* Cs2AuCl in R-3m: DFT-PBEsol volume 42.9 Å³ per atom
* Cs2KNaOI2 in Immm, +2.4% biaxial strain in the (001) plane: DFT-PBEsol volume 38.0 Å³ per atom
* Ag2AuCu2 in Cm: EAM (force field) (remark: doubtful: it relaxed to a cell whose proportions differ from the given one's by over 8%) bulk modulus 133 GPa
* BaPtGa3 in I4mm: SevenNet-l3i5 (machine-learned potential) lowest optical phonon at the zone centre (negative if imaginary) 50.02 cm⁻¹
* W2GaC in R3m: WC density of states within about 0.2 eV of the Fermi level 0.627 states/eV per atom, mean Fermi velocity 4.373 10⁵ m/s
* Li2NaInCl6 in R3, -0.8% biaxial strain in the (10-10) plane: CAM-B3LYP calculated band gap 8.11 eV
* Nb3Zn2In in P4/mmm: MACE-MPA-0 (machine-learned potential) formation energy -0.04 eV per atom
* VTi2SiC4 in P3m1, uniaxial strain ∥ [11-20]: -1%: DFT-HSE06 density of states within about 0.2 eV of the Fermi level 0.199 states/eV per atom, energy relative to the unstrained cell 0.987 meV/atom, uniaxial stress, positive in tension -2.689 GPa
* CaMgAl in Imma: optB88-vdW formation energy -0.26 eV per atom
* VPt3Zn2 in P4/mmm: HSEsol bulk modulus 228 GPa
* TaNi6Cu in P-6m2: DFT-PBEsol phonon-limited resistivity at 300 K 25.3 μΩ cm
* Rh2CuGa in Fm-3m: DFT-r2SCAN density of states within about 0.2 eV of the Fermi level 0.897 states/eV per atom, mean Fermi velocity 3.847 10⁵ m/s, Drude plasma energy (mean over directions) 6.187 eV, resistivity times mean free path, ρλ (mean over directions) 7.361 10⁻¹⁶ Ω m²
* 4H-germanium, -2.4% strain along the [11-20] axis, no transverse cell relaxation: DFT-HSE06 calculated band gap 0.56 eV
* MgTi2Pt2 in Immm, fixed MgSc2Pt2 cell: DFT-r2SCAN magnetic moment 0.39 μB per atom
* NaPtPS4 in I4/mcm: DFT-PBEsol volume 23.1 Å³ per atom
* NbRh2 in P63/mmc: DFT-HSE06 density of states within about 0.2 eV of the Fermi level 0.726 states/eV per atom